Within PBE0-D4//rev-vdW-DF2, the sublimation Mo2Cl10(s) → Mo2Cl10(g) (molecular crystal, space group C2/m, 3 formula units per primitive cell) (remark: the same calculation in rev-vdW-DF2 missed its lab check on differences between like compounds; the crystal's electronic state is unsure) is found to have a static sublimation energy (no vibrations) of 118.6 kJ/mol, a sublimation enthalpy at 298 K of 113.8 kJ/mol and a D4 dispersion part of the static sublimation energy of 147.8 kJ/mol.
Within PBE0-D4//rev-vdW-DF2, solid Ir(C15H26P)(CO) (C15H26P has SMILES CCP(CC)CC[c-]1c(C)c(C)c(C)c1C) (P21/c molecular crystal with 4 formula units in the primitive unit cell) (remark: the same calculation in rev-vdW-DF2 missed its lab check on differences between like compounds) is found to have a static sublimation energy (no vibrations) of 119.7 kJ/mol, a sublimation enthalpy at 298 K (estimated as the static energy minus 2RT) of 114.7 kJ/mol and a D4 dispersion part of the static sublimation energy of 123.9 kJ/mol.
Within r²SCAN-D4//rev-vdW-DF2, solid W(C13H28N3)(NtBu)2Cl (C13H28N3 has SMILES CC(C)N=C([N-]C(C)C)N(C(C)C)C(C)C) (molecular crystal, space group P-1, 2 formula units per primitive cell) (remark: the same calculation in rev-vdW-DF2 missed its lab check on differences between like compounds) is found to have a static sublimation energy (no vibrations) of 121.7 kJ/mol, a sublimation enthalpy at 298 K (estimated as the static energy minus 2RT) of 116.7 kJ/mol and a D4 dispersion part of the static sublimation energy of 85.1 kJ/mol.
Within rev-vdW-DF2, solid Zn(tBu)2 (molecular crystal, SG Pnma, 4 f.u./primitive cell) (remark: this method missed its lab check on differences between like compounds; this functional's sublimation energies depend on the pseudopotentials) is found to have a static sublimation energy (no vibrations) of 75.2 kJ/mol, a sublimation enthalpy at 298 K of 70.9 kJ/mol, an energy to separate the crystal into unrelaxed molecules of 75.8 kJ/mol and an energy change of a free molecule on relaxing from its shape in the crystal of -0.6 kJ/mol.
Within r²SCAN+rVV10//rev-vdW-DF2, the process 1/2 Nb2Br10 (solid) → NbBr5 (gas) (molecular solid crystallizing in P-1, primitive cell containing 1 formula unit) (remark: the same calculation in rev-vdW-DF2 missed its lab check on differences between like compounds) is found to have a static sublimation energy (no vibrations) of 101.3 kJ/mol and a sublimation enthalpy at 298 K of 96.5 kJ/mol.
Within rev-vdW-DF2, the sublimation Zn2(C7H12NS2)4(s) → Zn2(C7H12NS2)4(g) (C7H12NS2 has SMILES CC1CCN(C(=S)[S-])CC1) (molecular solid crystallizing in P-1, primitive cell containing 1 formula unit) (remark: this method missed its lab check on differences between like compounds; this functional's sublimation energies depend on the pseudopotentials) is found to have a static sublimation energy (no vibrations) of 279.7 kJ/mol, a sublimation enthalpy at 298 K (estimated as the static energy minus 2RT) of 274.7 kJ/mol, an energy to separate the crystal into unrelaxed molecules of 290.6 kJ/mol and an energy change of a free molecule on relaxing from its shape in the crystal of -10.9 kJ/mol.
solid Ga(C3H9OP)Cl3 (C3H9OP has SMILES CP(C)(C)=O) (molecular crystal, space group Cc, 2 formula units per primitive cell) was studied in r²SCAN-D4//rev-vdW-DF2 (remark: the same calculation in rev-vdW-DF2 missed its lab check on differences between like compounds), where its static sublimation energy (no vibrations) equals 119.3 kJ/mol, its sublimation enthalpy at 298 K equals 115.2 kJ/mol and its D4 dispersion part of the static sublimation energy equals 46.6 kJ/mol.
the sublimation 1/2 Al2(OSiMe3)2Cl4(s) → AlC3Cl2H9OSi(g) (molecular crystal, space group P21/c, 2 formula units per primitive cell) was studied in r²SCAN-D4//rev-vdW-DF2 (remark: the same calculation in rev-vdW-DF2 missed its lab check on differences between like compounds), where its static sublimation energy (no vibrations) equals 198.7 kJ/mol and its sublimation enthalpy at 298 K equals 192.5 kJ/mol.
Ti(C10H19BN)Cl3 as a crystalline solid (P21/c molecular crystal with 4 formula units in the primitive unit cell) was studied in rev-vdW-DF2 (remark: this method missed its lab check on differences between like compounds; this functional's sublimation energies depend on the pseudopotentials), where its static sublimation energy (no vibrations) equals 119.0 kJ/mol, its sublimation enthalpy at 298 K (estimated as the static energy minus 2RT) equals 114.0 kJ/mol, its energy to separate the crystal into unrelaxed molecules equals 121.5 kJ/mol and its energy change of a free molecule on relaxing from its shape in the crystal equals -2.5 kJ/mol.
Within r²SCAN-D4//rev-vdW-DF2, solid Zr(mmp)2(OtBu)2 (molecular crystal, space group P212121, 4 formula units per primitive cell, an ordered model of a disordered crystal) (remark: the same calculation in rev-vdW-DF2 missed its lab check on differences between like compounds) is found to have a static sublimation energy (no vibrations) of 115.5 kJ/mol, a sublimation enthalpy at 298 K (estimated as the static energy minus 2RT) of 110.6 kJ/mol and a D4 dispersion part of the static sublimation energy of 79.1 kJ/mol.
solid Pd(C12H28NP2Te2)2 (C12H28NP2Te2 has SMILES CC(C)P(=[Te])(N=P([Te-])(C(C)C)C(C)C)C(C)C) (molecular solid crystallizing in P-1, primitive cell containing 1 formula unit) was studied in PBE0-D4//rev-vdW-DF2 (remark: the same calculation in rev-vdW-DF2 missed its lab check on differences between like compounds), where its static sublimation energy (no vibrations) equals 202.8 kJ/mol, its sublimation enthalpy at 298 K (estimated as the static energy minus 2RT) equals 197.9 kJ/mol and its D4 dispersion part of the static sublimation energy equals 224.7 kJ/mol.
the sublimation 1/8 Li8(OtBu)8(s) → LiC4H9O(g) (molecular crystal, space group I-4, 1 formula unit per primitive cell) was studied in r²SCAN-D4//rev-vdW-DF2 (remark: the same calculation in rev-vdW-DF2 missed its lab check on differences between like compounds; the crystal's structure is less sure, from a coarse mesh), where its static sublimation energy (no vibrations) equals 218.1 kJ/mol and its sublimation enthalpy at 298 K equals 213.2 kJ/mol.
Within r²SCAN-D4//rev-vdW-DF2, solid Cu(C4H2Cl6N3)2 (C4H2Cl6N3 has SMILES N=C(N=C([NH-])C(Cl)(Cl)Cl)C(Cl)(Cl)Cl) (molecular solid crystallizing in P-1, primitive cell containing 1 formula unit) (remark: the same calculation in rev-vdW-DF2 missed its lab check on differences between like compounds) is found to have a static sublimation energy (no vibrations) of 158.0 kJ/mol, a sublimation enthalpy at 298 K of 153.8 kJ/mol and a D4 dispersion part of the static sublimation energy of 104.8 kJ/mol.
the sublimation 1/4 Rh4F20(s) → RhF5(g) (molecular crystal, space group P21/c, 2 formula units per primitive cell) was studied in PBE0-D4//rev-vdW-DF2 (remark: the same calculation in rev-vdW-DF2 missed its lab check on differences between like compounds; a free molecule has an imaginary mode; a free molecule's electronic state is unsure), where its static sublimation energy (no vibrations) equals 159.5 kJ/mol and its sublimation enthalpy at 298 K equals 153.4 kJ/mol.
Within r²SCAN+rVV10//rev-vdW-DF2, the sublimation 1/2 Ta2Br10(s) → TaBr5(g) (molecular crystal, space group C2/m, 3 formula units per primitive cell) (remark: the same calculation in rev-vdW-DF2 missed its lab check on differences between like compounds) is found to have a static sublimation energy (no vibrations) of 101.4 kJ/mol and a sublimation enthalpy at 298 K of 96.5 kJ/mol.
the sublimation In2(C8H18As)2(Et)4(s) → In2(C8H18As)2(Et)4(g) (C8H18As has SMILES CC(C)(C)[As-]C(C)(C)C) (P2/c molecular crystal with 2 formula units in the primitive unit cell) was studied in PBE0-D4//rev-vdW-DF2 (remark: the same calculation in rev-vdW-DF2 missed its lab check on differences between like compounds), where its static sublimation energy (no vibrations) equals 127.8 kJ/mol, its sublimation enthalpy at 298 K (estimated as the static energy minus 2RT) equals 122.8 kJ/mol and its D4 dispersion part of the static sublimation energy equals 153.7 kJ/mol.